Computed values

Calculations on Ti₂Cu₃ in I4/mmm (+0.75% shear deformation between [001] and [100]) with r2SCAN meta-GGA yield an average DOS within approximately ±0.2 eV of the Fermi level of 0.537 states/eV per atom, a spin polarisation near the Fermi level of -18.53 % and a largest local spin magnetic moment μ_spin of 0.517 μB.